Simulation summary

Crystal & System & Functional & Mode frequency (harmonic) [cm^-1] & ω$_{harm}$ (64-site cell, 1 k-point) [cm^-1] & ω$_{harm}$ (defect B: ¹¹B → ¹⁰B) [cm^-1] \\
\hline
c-Si & $\mathrm{B_{Si}}$-$\mathrm{O_{i}}$, charge -1, C1 but nearly Cs symmetry, local vibrational mode: the 3rd highest of 5 & r2SCAN meta-GGA & 652 & 643 & 676 \\